r2SCAN run on Y2MnRh3Ge4 (#115) finished: net magnetic moment μ = 0.00 μB per atom
r2SCAN+U+rVV10 run on TlPbCrCl6 (#149) finished: net magnetic moment μ = 0.00 μB per atom
r2SCAN run on U2NpZrN4 (#10) finished: net magnetic moment μ = 0.00 μB per atom
r2SCAN+U run on Ca2FeVO6 (#14) finished: net magnetic moment μ = 0.00 μB per atom
r2SCAN+U run on InMoOF2 (#123) finished: net magnetic moment μ = 0.00 μB per atom
r2SCAN run on La2Rh3Sn5 (#72) finished: net magnetic moment μ = 0.00 μB per atom
r2SCAN+rVV10 run on NaBiMnSe3 (#11) finished: net magnetic moment μ = 0.00 μB per atom
r2SCAN run on Ag3TiBr2F6 (#12) finished: net magnetic moment μ = 0.07 μB per atom
r2SCAN+U run on CsRb2UF8 (#119) finished: net magnetic moment μ = 0.08 μB per atom
r2SCAN run on Y2AgSi2 (#12) finished: net magnetic moment μ = 0.00 μB per atom
r2SCAN run on K2IrH6 (#225) finished: net magnetic moment μ = 0.11 μB per atom
r2SCAN run on La2Ni4IrGe3 (#115) finished: net magnetic moment μ = 0.08 μB per atom
r2SCAN+U+rVV10 run on C5H12MnN2O9 (#2) finished: net magnetic moment μ = 0.00 μB per atom
r2SCAN run on Ni3Cu (#139) finished: net magnetic moment μ = 0.44 μB per atom
r2SCAN+U run on CsVO(PO4) (#19) finished: net magnetic moment μ = 0.12 μB per atom
r2SCAN+U run on Ca2La8Cr5Ti5O30 (#2) finished: net magnetic moment μ = 0.00 μB per atom
r2SCAN run on Ba2Pt3RuO12 (#166) finished: net magnetic moment μ = 0.10 μB per atom
r2SCAN run on VPd6Ga (#123) finished: net magnetic moment μ = 0.00 μB per atom
r2SCAN run on Ra2CeAmO6 (Fm-3m) finished: net magnetic moment μ = 0.00 μB per atom
r2SCAN+rVV10 run on CuRe2O8·4H2O (P-1) finished: net magnetic moment μ = 0.04 μB per atom
r2SCAN+U run on Rb2MgV3F12 (#12) finished: net magnetic moment μ = 0.39 μB per atom
r2SCAN run on Sc6ZnBi2 (P-62m) finished: net magnetic moment μ = 0.68 μB per atom
r2SCAN run on Na3In3IrO8 (R-3m) finished: net magnetic moment μ = 0.07 μB per atom
r2SCAN run on MnPd6In (#107) finished: net magnetic moment μ = 0.00 μB per atom